Task: estimate the LAK on r²SCAN geometries result for an O atom (bonded to 3 In and 1 Ga; 3.35 Å from the defect) at an O vacancy holding two H (charge +2; as one H on metal and a hydroxyl; the missing O was bonded to 3 In and 1 Zn; nearest metals In at 1.9 Å, In at 2.3 Å, Zn at 2.6 Å, In at 2.8 Å and In at 3.4 Å) in non-crystalline In–Ga–Zn oxide with [In]:[Ga]:[Zn] = 10:1:1 (remark: such values missed their lab check; a learned potential made the glass).
Answer: quadrupole coupling C_Q of ¹⁷O 2.06 MHz

Task: estimate the DD-r²SCAN result for the O_{N}–C_{N} center in 2H-AlN (ground-state configuration in each charge state) (remark: not checked against measurements).
Answer: relaxation volume (charge 0) 3.0 Å³, slope of the formation energy with tensile biaxial strain in the (001) plane (charge 0) -79 meV/%, slope of the formation energy with tensile strain under uniaxial stress along [100] (charge 0, minimum over orientations) -31 meV/% and slope of the formation energy with tensile strain under uniaxial stress along [100] (charge 0, maximum over orientations) -22 meV/%

Q: What does RPBE-D3//r²SCAN+rVV10 give for SF6 on an initially clean (10-10) surface of GaN (coverage 1.01 per nm², reacted: split into SF3 (on N), F (on N) and 2 × F (on Ga), 3 S-F bonds opened) (remark: not checked against measurements; other products may be lower)?
A: The reactive adsorption energy from the gas (negative if exothermic) is -2.70 eV.

Task: estimate the r²SCAN result for an O atom (bonded to 1 Ga and 3 Zn; 2.90 Å from the defect) at an O vacancy holding one H (charge +1; as H on metal; the missing O was bonded to 2 Ga and 1 Zn; nearest metals Ga at 1.8 Å, Ga at 1.9 Å, Zn at 2.6 Å, Zn at 3.0 Å and Zn at 3.2 Å) in low-density amorphous InGaZnO4 (5.24 g/cm³) (remark: not checked against measurements; a learned potential made the glass; without the cell's charged background, about 0.2 eV higher per unit of positive charge; with the core hole its sign may differ).
Answer: initial-state O 1s binding-energy shift (relative to its element's mean in the defect-free film) 0.04 eV and initial-state O 1s binding-energy shift (relative to the same atom without the defect) 0.18 eV

Task: estimate the PBE0-D3(BJ)//ωB97X-D3(BJ) result for the gas-phase dissociation Ga(EtCp) → Ga + EtCp (remark: not checked against measurements).
Answer: bond dissociation energy at 0 K 3.49 eV

Task: estimate the ωB97M-V//ωB97X-D3(BJ) result for gaseous SiH2(NiPr2) (name: (diisopropylamido)dihydridosilicon) (remark: not checked against measurements).
Answer: vertical ionization energy 6.71 eV, adiabatic ionization energy 5.92 eV, vertical electron affinity 0.37 eV, adiabatic electron affinity 1.17 eV and anion vertical detachment energy 1.91 eV

Q: What does ωB97M-V/SMD//B3LYP-D4 with 12 explicit outer waters and a learned potential's vibrations give for the aqueous conversion of [La(NH3)(OH)(H2O)7]²⁺ (capped square antiprismatic, singlet) to [La(NH3)(OH)(H2O)6]²⁺ (square antiprismatic, singlet) (balanced by liquid water) (remark: not checked against measurements; unsure by about 10 kJ/mol)?
A: The standard Gibbs energy change at 25 °C is 2.0 kJ/mol.

Q: What does r²SCAN on r²SCAN+rVV10 geometries give for an F atom (in C4F6; bonded to C; F-C 1.31 Å; one of 3 alike) of reacted hexafluorobutadiene (turned into C5H3F6 (with CH3 from the slab, on Si)) on α-cristobalite SiO2(101) with 4.9 Si-CH3 per nm² (coverage 0.61 per nm²) (remark: other products may be lower)?
A: The Bader charge of F (ground state) is -0.66 e, the Bader charge of F (with the core hole, counting its charge) is 0.07 e, the adsorbate's gain of Bader electrons with the core hole (which overstates the charge transfer) is 0.14 and the range of the initial-state F 1s shifts over the like atoms (highest less lowest) is 0.55 eV.